supported Ta_2 cluster on bare TiN(111), Ti-terminated, lowest-lying isomer found, unreacted with the support / RPBE (remark: the same calculation in r2SCAN+rVV10 missed its lab check; the program warned about an electronic state; the slab's magnetism may be an artefact) / average adatom–adatom binding energy per atom of the cluster, isolated-adatom reference (positive = attractive) 0.65 eV / energy to remove one atom from the cluster as an isolated adatom 1.29 eV
titanium cluster (n = 2) on a bare alpha-phase Al₂O₃(0001) substrate, lowest-lying isomer found, unreacted with the support / r²SCAN+rVV10 (remark: this method missed its lab check) / average adatom–adatom binding energy per atom of the cluster, isolated-adatom reference (positive = attractive) 0.34 eV / energy to remove one atom from the cluster as an isolated adatom 0.68 eV / E_f/atom, referenced to the bulk metal 1.16 eV / energy released per atom on forming the adsorbed cluster from free gas-phase atoms (positive if exothermic) 3.71 eV
Co_2 cluster adsorbed on Rh(111), lowest-lying isomer found, unreacted with the support / PBEsol (remark: the same calculation in r2SCAN+rVV10 missed its lab check) / average adatom–adatom binding energy per atom of the cluster, isolated-adatom reference (positive = attractive) 0.21 eV / energy to remove one atom from the cluster as an isolated adatom 0.42 eV / E_f/atom, referenced to the bulk metal 1.21 eV / energy released per atom on forming the adsorbed cluster from free gas-phase atoms (positive if exothermic) 4.61 eV
Al cluster with 3 atoms on a free-standing MoS₂ single layer containing V_S at one in 16 top S sites, lowest-lying isomer found, unreacted with the support / r²SCAN+rVV10 (remark: this method missed its lab check; each separated part has a vacancy of its own; a much lower form may have been missed; the flat form isn't level) / average adatom–adatom binding energy per atom of the cluster, isolated-adatom reference (positive = attractive) 0.00 eV / energy to remove one atom from the cluster as an isolated adatom -0.27 eV
5-atom Cu cluster on Ru(0001), with a full layer of H in fcc hollows, lowest-lying isomer found, unreacted with the support / r²SCAN+rVV10 (remark: this method missed its lab check) / average adatom–adatom binding energy per atom of the cluster, isolated-adatom reference (positive = attractive) 0.47 eV / E_f/atom, referenced to the bulk metal 0.85 eV / energy released per atom on forming the adsorbed cluster from free gas-phase atoms (positive if exothermic) 3.28 eV
Pt5 cluster on Pt(111), lowest-lying isomer found, unreacted with the support / r²SCAN+rVV10 (remark: this method missed its lab check; the program warned about an electronic state) / average adatom–adatom binding energy per atom of the cluster, isolated-adatom reference (positive = attractive) 0.46 eV / energy to remove one atom from the cluster as an isolated adatom 0.84 eV / E_f/atom, referenced to the bulk metal 0.80 eV / energy released per atom on forming the adsorbed cluster from free gas-phase atoms (positive if exothermic) 5.31 eV / dissociation energy into adsorbed 3-atom and 2-atom clusters 0.95 eV
Ru_5 cluster adsorbed on Ag(111), lowest-lying isomer found, unreacted with the support / r²SCAN+rVV10 (remark: this method missed its lab check; its magnetic state differs between methods) / average adatom–adatom binding energy per atom of the cluster, isolated-adatom reference (positive = attractive) 1.61 eV / energy to remove one atom from the cluster as an isolated adatom 1.79 eV / E_f/atom, referenced to the bulk metal 2.38 eV / energy released per atom on forming the adsorbed cluster from free gas-phase atoms (positive if exothermic) 4.29 eV / dissociation energy into adsorbed 3-atom and 2-atom clusters 2.42 eV
a 2-atom Ru cluster on bare AlN(10-10), lowest form found, unreacted with the surface / PBEsol (remark: the same calculation in r2SCAN+rVV10 missed its lab check) / average adatom–adatom binding energy per atom of the cluster, isolated-adatom reference (positive = attractive) 0.89 eV / energy to remove one atom from the cluster as an isolated adatom 1.78 eV / E_f/atom, referenced to the bulk metal 2.88 eV / energy released per atom on forming the adsorbed cluster from free gas-phase atoms (positive if exothermic) 4.89 eV
a 2-atom W cluster on α-cristobalite SiO2(101) with 4.9 NH2 per nm², lowest form found, unreacted with the surface / PBEsol (remark: the same calculation in r2SCAN+rVV10 missed its lab check; may include a change of the surface itself; rests on an intact structure that is metastable against reacting with the surface; the surface is metastable, as it has a lower form; the flat form isn't level) / average adatom–adatom binding energy per atom of the cluster, isolated-adatom reference (positive = attractive) 2.46 eV / energy to remove one atom from the cluster as an isolated adatom 4.93 eV
Au_4/ZrN(100) (clean surface), lowest-lying isomer found, unreacted with the support / PBEsol (remark: the same calculation in r2SCAN+rVV10 missed its lab check) / average adatom–adatom binding energy per atom of the cluster, isolated-adatom reference (positive = attractive) 0.08 eV / energy to remove one atom from the cluster as an isolated adatom 0.20 eV / E_f/atom, referenced to the bulk metal 0.42 eV / energy released per atom on forming the adsorbed cluster from free gas-phase atoms (positive if exothermic) 3.32 eV / dissociation energy into adsorbed 2-atom and 2-atom clusters 0.19 eV
Co_2 on unpassivated Si(100) p(2×2) (buckled-dimer reconstruction), lowest-lying isomer found, unreacted with the support / rev-vdW-DF2 (remark: the same calculation in r2SCAN+rVV10 missed its lab check; an atom lies within the surface; the flat form isn't level) / average adatom–adatom binding energy per atom of the cluster, isolated-adatom reference (positive = attractive) -0.08 eV / energy to remove one atom from the cluster as an isolated adatom -0.15 eV / E_f/atom, referenced to the bulk metal 0.91 eV / energy released per atom on forming the adsorbed cluster from free gas-phase atoms (positive if exothermic) 4.26 eV
Ir_4/GaN(10-10) (clean surface), lowest-lying isomer found, unreacted with the support / r²SCAN+rVV10 (remark: this method missed its lab check; a larger cell may hold a lower, longer shape; the flat form isn't level) / average adatom–adatom binding energy per atom of the cluster, isolated-adatom reference (positive = attractive) 1.48 eV / energy to remove one atom from the cluster as an isolated adatom 1.80 eV / E_f/atom, referenced to the bulk metal 2.32 eV / energy released per atom on forming the adsorbed cluster from free gas-phase atoms (positive if exothermic) 5.26 eV / dissociation energy into adsorbed 2-atom and 2-atom clusters 1.85 eV